| Compound | Symmetry | Method | Remark | m_h* (harmonic average over directions) [mₑ] |
|---|---|---|---|---|
| CsKFCl | P4/mmm | PBEsol | doubtful | 2.096 |
| InAlO3 | R-3c | PBE | - | 1.859 |